crystal & space group & theory & distance to the next valence band [eV] \\
\hline
BaMg2Ti2O7 & Imm2 & r2SCAN meta-GGA & 0.00 \\